Computed values

Formula  Space group  Case  Theory  Remark  Electron affinity [eV]
cubic Cs2KCrBr6 (cesium potassium chromium bromide)  Fm-3m, #225  (110)-oriented surface, 11.8 Å thick layer  HSE12  -  3.84
Ba2TaN3  C2/c  (001) surface, 6.6 Å film  rev-vdW-DF2  -  2.05
MgZnTe2  Pna21  (100) surface, 11.4 Å film  HSE06 hybrid DFT  -  3.11
rhombohedral ordered Cd0.5Zn0.5Se  R3m, #160  (11-20)-oriented surface, 4.1 Å thick layer  DFT (PBEsol)  -  3.70
tetragonal SrPdTe (strontium palladium telluride)  I41md, #109  (110)-oriented surface, 9.4 Å thick layer  r2SCAN meta-GGA  -  3.03
pyrite-type FeTe2  -  (001)-oriented surface, 9.3 Å thick layer  HISS  doubtful: this k-mesh is coarse for a metal  4.06
Mn2CoO6  P-31m  sheet, 1 layer  HSE06+D3(BJ)  -  6.72
rhombohedral Na4CdAs2 (sodium cadmium arsenide)  R-3m, #166  (11-20)-oriented surface, 12.8 Å thick layer  DFT (PBEsol)  -  3.33
MnBr2  P63mc  sheet, 1 layer  HSE06 hybrid DFT  -  3.25
trigonal Ag2HfCl6 (silver hafnium chloride)  P-31m, #162  nanosheet, 1-layer  HSE06+D3  -  3.80
NiC4N2H8O4  C2/m  sheet, 1 layer  HSEsol  -  2.39
orthorhombic BaHfSe3 (barium hafnium selenide)  Cmcm, #63  (001)-oriented surface, 13.0 Å thick layer  DFT-LDA  -  4.06